First-principles data

crystal & space group & case & functional & work function [eV] \\
\hline
Hf$_2$In$_3$Zr(010) & #65 & 19.7 Å thick layer & PBEsol & 3.96 \\
Au$_3$Pd$_2$Sn$_2$(001) & #12 & 7.7 Å thick layer & WC & 4.40 \\
CrW$_2$ & - & (101)-oriented film, parent-cubic {310} orientation, thickness of about 12 Å, with replacement of the outermost tungsten by molybdenum & r2SCAN & 3.53 \\
AlAsC$_2$Mn$_4$(11-20) & #187 & 7.3 Å thick layer & LDA & 4.29 \\